Calculated properties

compound & system & functional & remark & thermodynamic charge-state transition energy (0/-1) measured from the valence band top of amorphous La$_2$O$_3$ [eV] \\
\hline
interstitial H near the interface of amorphous La2O3 on amorphous SiO2 & 3.0 Å into the amorphous La2O3 from interface 2, bonded to 1 La + 1 O at charge +1, bonded to 3 La at charge -1 & HISS & one site in one model; a metastable level in HSE06; the H stays a proton, with its electrons on the stack's own atoms; not converged with the cell's size; its depth differs with its charge; the same calculation in HSE06 missed its lab check & 2.03 \\